Computed values

When SrMg2NiF8 [P2/m, no. 10] (↑↑↓ spin order) is calculated with PBEsol, the average nearest-neighbor distance ⟨dNN⟩ is 2.033 Å.

We ran r2SCAN on Ga4AlN2P3 [R3m, no. 160] (lattice parameters set to Ga4AlN2As3 values) and found that its average nearest-neighbor distance ⟨dNN⟩ is 2.176 Å and its P-site bond length averaged over the 4 nearest neighbours is 2.343 Å.

We ran r2SCAN on CsCd4N2As [P4/mmm, no. 123] (lattice parameters set to CsZn4N2As values) and found that its average nearest-neighbor distance ⟨dNN⟩ is 2.422 Å and its Cd-site bond length averaged over the 2 nearest neighbours is 2.245 Å.

We ran r2SCAN on YSc2Se3 [P-3m1] (on the lattice of YSc2S3) and found that its average nearest-neighbor distance ⟨dNN⟩ is 2.641 Å and its Se-site bond length averaged over the 6 nearest neighbours is 2.663 Å.

We ran r2SCAN on CoPtTi2Si4 [Pm, no. 6] (lattice parameters set to CoPtNi2Si4 values) and found that its average nearest-neighbor distance ⟨dNN⟩ is 2.321 Å and its Ti-site bond length averaged over the 10 nearest neighbours is 2.565 Å.

We ran r2SCAN on In2GaAlP4 [R3m] (on the lattice of In2GaAlAs4) and found that its average nearest-neighbor distance ⟨dNN⟩ is 2.508 Å and its P-site bond length averaged over the 4 nearest neighbours is 2.554 Å.

When VMoNi8 [P4/m, no. 83] (+1.6% strain along [100], no Poisson relaxation) is calculated with r2SCAN, the average nearest-neighbor distance ⟨dNN⟩ is 2.483 Å, the minimum first-shell coordination distance d_min of Ni is 2.474 Å and the longest Ni–X distance (X = first-shell neighbor) is 2.580 Å.

We ran r2SCAN on Ni8Al2P [Immm] (+2.4% uniaxial strain along [100], other dimensions held) and found that its average nearest-neighbor distance ⟨dNN⟩ is 2.304 Å, its minimum first-shell coordination distance d_min of P is 2.126 Å and its longest P–X distance (X = first-shell neighbor) is 2.409 Å.

When Ir3CuAl4 [P2/m, no. 10] (lattice parameters set to Co3CuAl4 values) is calculated with r2SCAN, the average nearest-neighbor distance ⟨dNN⟩ is 2.463 Å and the average distance from the Ir site to its first coordination shell is 2.583 Å.

We ran r2SCAN on Hf2MnSe4 [C2/m] (on the lattice of Hf2MnS4) and found that its average nearest-neighbor distance ⟨dNN⟩ is 2.548 Å and its average distance from the Se site to its first coordination shell is 2.599 Å.

When Ti4NiRh [P4/mmm, no. 123] ((001) biaxial strain, ε∥ = -3%, ε⊥ = 0) is calculated with r2SCAN, the average nearest-neighbor distance ⟨dNN⟩ is 2.595 Å, the minimum first-shell coordination distance d_min of Rh is 2.627 Å and the longest Rh–X distance (X = first-shell neighbor) is 2.627 Å.

When Sr2N [R-3m, no. 166] (lattice parameters set to Ba2N values) is calculated with rev-vdW-DF2, the average nearest-neighbor distance ⟨dNN⟩ is 2.665 Å and the Sr-site bond length averaged over the 3 nearest neighbours is 2.665 Å.

When Ni3Cd [I4/mmm, no. 139] (lattice parameters set to Ni3Ga values) is calculated with r2SCAN, the average nearest-neighbor distance ⟨dNN⟩ is 2.469 Å and the Cd-site bond length averaged over the 12 nearest neighbours is 2.505 Å.

When CoNiMn2 [P-6m2, no. 187] (lattice parameters set to CoNiPt2 values) is calculated with r2SCAN, the average nearest-neighbor distance ⟨dNN⟩ is 2.613 Å and the Mn-site bond length averaged over the 12 nearest neighbours is 2.664 Å.

We ran r2SCAN on Sc3Ag2Si4 [C2/m, no. 12] (lattice parameters set to Sc3Cu2Si4 values) and found that its average nearest-neighbor distance ⟨dNN⟩ is 2.453 Å and its Ag-site bond length averaged over the 3 nearest neighbours is 2.378 Å.

When AuPbBi [P3m1] (+2% biaxial strain in the (0001) plane, other dimensions held) is calculated with r2SCAN, the average nearest-neighbor distance ⟨dNN⟩ is 2.880 Å, the minimum first-shell coordination distance d_min of Au is 2.840 Å and the longest Au–X distance (X = first-shell neighbor) is 2.961 Å.